First-principles data

Within rev-vdW-DF2, ring-opening reaction of cyclo[CCH(O)CCHCHCH]* to adsorbed CCHCHCHCCHO over Mo(111) (remark: this method missed its lab check) is found to have an activation energy from the adsorbed reactant of 0.88 eV.
Within rev-vdW-DF2//r2SCAN+rVV10, the reaction [C2H5O]* + HfCl4 → Cl* + [C2H5O]HfCl3 at a full inhibitor layer of ethanol (bound by EtOH → C2H5O* + ½ H2; 6.7 per nm²), less one molecule per cell, on bare TiN(100) (1.78 nm² cell) (remark: not checked against measurements) is found to have an overall reaction energy, separated reactants to separated products of 0.17 eV.
the gas-phase ion-pair formation e⁻ + Ru(allyl)I(CO)2 → Ru(allyl)(CO)2⁺ + I⁻ + e⁻ was studied in B2GP-PLYP-D3(BJ)//ωB97X-D3(BJ) (remark: not checked against measurements), where its thermodynamic threshold energy at 0 K equals 6.63 eV.
Within r2SCAN+rVV10, a SrRuO₃/t-PbTiO₃ (P4mm)/SrRuO₃ (001) junction with RuO₂-terminated electrodes at zero bias (short circuit) (17 cation planes thick, ending in PbO, cubic perovskite SrRuO3 strained to fit the film, abrupt single-domain model, with Sr in place of all the outermost cations at its top interface, polarized toward the top interface, planes counted from the interface that the polarization points away from) (remark: not checked against measurements) is found to have a LDOS at E_F (cation plane 7) of 1.1e-06 per eV per cation, a LDOS at E_F (cation plane 8) of 1.1e-06 per eV per cation, a LDOS at E_F (cation plane 9) of 2.2e-06 per eV per cation, a LDOS at E_F (cation plane 10) of 8e-06 per eV per cation, a LDOS at E_F (cation plane 11) of 1.9e-05 per eV per cation and a LDOS at E_F (cation plane 12) of 0.00029 per eV per cation.